When thermal ALD of Ru on Ru(0001) from Ru(C6H6)(tmm), then O3, then H2 (doses: 10 Pa for 2 s then 100 Pa for 10 s then 100 Pa for 10 s, with 5 s purges, tmm: trimethylenemethane) is calculated with a mean-field microkinetic model on rev-vdW-DF2 (worse than guessing on published processes) (remark: this model missed its lab check; the model has no sink for the precursor's carbon, so any that stays limits growth; no sign that the precursor is stable; rests on which adsorbates are assumed to crowd each other; the precursor may go on decomposing, so the real window may end far lower; the film may be impure), the T$_{max}$ of the ALD window (temperature scan from 50 to 400 °C) is 400 °C.
When the thermal ALD recipe for Rh on Rh(111) (Rh(acac)(cod)/purge/O$_2$/purge/CH$_3$OH/purge) (doses: 10 Pa for 2 s then 100 Pa for 10 s then 100 Pa for 10 s, with 5 s purges, acac: acetylacetonate, cod: 1,5-cyclooctadiene) is calculated with a mean-field microkinetic model on rev-vdW-DF2 (worse than guessing on published processes) (remark: this model missed its lab check; the model has no sink for the precursor's carbon, so any that stays limits growth; no sign that the precursor is stable; rests on which adsorbates are assumed to crowd each other; the precursor may go on decomposing, so the real window may end far lower; the film may be impure), the T$_{max}$ of the ALD window (temperature scan from 50 to 400 °C) is 400 °C.
When thermal ALD of Ir on Ir(211) from Ir(acac)(CO)2, then N2H4 (doses: 10 Pa for 2 s then 100 Pa for 10 s, with 5 s purges, acac: acetylacetonate) is calculated with a mean-field microkinetic model on rev-vdW-DF2 (worse than guessing on published processes) (remark: this model missed its lab check; every site acts as a step edge in the model; the precursor already loosens a ligand as it lands; the model has no sink for the precursor's carbon, so any that stays limits growth; no sign that the precursor is stable; the precursor may go on decomposing, so the real window may end far lower; the film may be impure), the T$_{max}$ of the ALD window (temperature scan from 50 to 400 °C) is 400 °C.
We ran a mean-field microkinetic model on optB88-vdW//rev-vdW-DF2 (worse than guessing on published processes) on thermal atomic layer deposition of Mo on Mo(111) using Mo((CH$_3$)$_3$CN)2(N(CH$_3$)$_2$)2 followed by H$_2$O (doses: 10 Pa for 2 s then 100 Pa for 10 s, with 5 s purges) (remark: this model missed its lab check; the model has no sink for the precursor's carbon, so any that stays limits growth; no sign that the precursor is stable; saturation is unsure, as dense layers rebuild the surface) and found that its T$_{max}$ of the ALD window (temperature scan from 50 to 400 °C) is 400 °C.